TASK gives PbMg$_{2}$As$_{2}$O$_{8}$ in R$\bar{3}$ (remark: doubtful) a hole mass (harmonic mean over directions) of 4.365 m_e.
LAK predicts that a two-dimensional crystal of Sn$_{2}$SeTe (remark: doubtful: it relaxed to a cell whose proportions differ from the given one's by over 8%) has a hole mass (harmonic mean over directions) of 0.718 m_e.
r2SCAN meta-GGA predicts that TiCo2Al5 in P2/m has a calculated band gap of 0.0 eV.
SevenNet-l3i5 (machine-learned potential) predicts that CsAcTe2 in P63/mmc has an elastic constant C44 of 8.54 GPa, a Poisson's ratio (Hill average) of 0.327, a longitudinal speed of sound in a polycrystal of 2.343 km/s, a transverse speed of sound in a polycrystal of 1.188 km/s and an elastic Debye temperature of 110.0 K.
optB88-vdW gives Pd$_{7}$Ge (palladium germanide) in Fm$\bar{3}$m (remark: doubtful: it includes the strain energy of another functional's geometry) a formation energy of -0.2 eV per atom.
HSE06 hybrid DFT gives ilmenite-type CuVO$_{3}$ in R$\bar{3}$ (+4.5% [0001] uniaxial strain, lateral dimensions fixed) a calculated smallest direct gap of 1.588 eV.
TM predicts that BaPtBiO$_{6}$ (barium platinum bismuth oxide) in P$\bar{3}$1c (remark: doubtful: it includes the strain energy of another functional's geometry) has an energy relative to the P312 order of -0.707 meV/atom.
r2SCAN meta-GGA predicts that SrLaPSe in R3m has a volume of 30 Å³ per atom.
SevenNet-l3i5 (machine-learned potential) predicts that La$_{2}$TaNbO$_{8}$ (lanthanum tantalum niobium oxide) in C2 (+1.6% isotropic strain within the (100) plane) has an energy relative to the unstrained cell of 2.508 meV/atom and a mean in-plane stress, positive in tension of 1.394 GPa.
GGA-PBEsol predicts that RuPt$_{2}$CoGe$_{2}$ (ruthenium platinum cobalt germanide) in P$\bar{6}$m2 has a density of 14.00 g/cm³, a mean distance to the nearest neighbour of 2.499 Å, a lattice constant a of 4.184 Å, a lattice constant c of 5.441 Å and a mean distance from the Ru site to its 3 nearest neighbours of 2.415 Å.
HSE06 hybrid DFT gives Ba2NbO4 in I4/mmm a density of states within about 0.2 eV of the Fermi level of 0.263 states/eV per atom.
PET-MAD-S 1.6 (machine-learned potential) gives CdPo in F-43m a longitudinal speed of sound in a polycrystal of 2.709 km/s, a transverse speed of sound in a polycrystal of 1.248 km/s and an elastic Debye temperature of 124.5 K.
optB88-vdW gives Au12In3Sn in P4/mmm (remark: doubtful: it includes the strain energy of another functional's geometry) a formation energy of -0.1 eV per atom.
r2SCAN meta-GGA predicts that Ba$_{2}$Hg$_{2}$AsSbF$_{2}$ in P4mm has a volume of 25 Å³ per atom.
SevenNet-l3i5 (machine-learned potential) gives Hf$_{5}$Mo$_{2}$ intermetallic in I4/mmm a shear modulus (Hill average) of 23.21 GPa, a Young's modulus (Hill average) of 65.51 GPa, an elastic constant C11 of 171.8 GPa, an elastic constant C12 of 105.1 GPa, an elastic constant C13 of 107.1 GPa and an elastic constant C33 of 134.3 GPa.
r2SCAN meta-GGA predicts that Cr$_{4}$Cu$_{2}$CN in Pmm2 (+1.5% [001] uniaxial strain) (remark: doubtful) has a density of states within about 0.2 eV of the Fermi level of 0.697 states/eV per atom, a spin polarisation near the Fermi level of -13.96 % and a largest spin moment on one atom of 2.494 μB.
r2SCAN meta-GGA gives CsPdO$_{6}$Cl in P312 a bulk modulus of 64 GPa.
HSE06 hybrid DFT gives W$_{2}$Ru$_{5}$Al intermetallic in Amm2 a density of states within about 0.2 eV of the Fermi level of 0.478 states/eV per atom.
HSE06 hybrid DFT predicts that AgHg$_{2}$GaTe$_{4}$ (silver mercury gallium telluride) in I$\bar{4}$2m (-1.5% isotropic strain within the (001) plane) has a calculated band gap of 0.6 eV.
GGA-PBEsol gives Nb$_{5}$Pd intermetallic in Cmmm a formation energy of -0.1 eV per atom.
r2SCAN meta-GGA gives Nb2NiAl3 in R-3m a bulk modulus of 170 GPa.
PET-OMat-S (machine-learned potential) gives Y$_{2}$C$_{3}$N$_{6}$ in R$\bar{3}$c (+2.4% isotropic strain within the (0001) plane) a volume of 17 Å³ per atom.
GFN1-xTB (tight binding) predicts that Ga$_{5}$InN$_{6}$ (gallium indium nitride) in Pmm2 has an elastic Debye temperature of 410.0 K.
DFT-LDA predicts that BaSrAu$_{2}$S$_{2}$F$_{2}$ in P4mm has a formation energy of -2.1 eV per atom.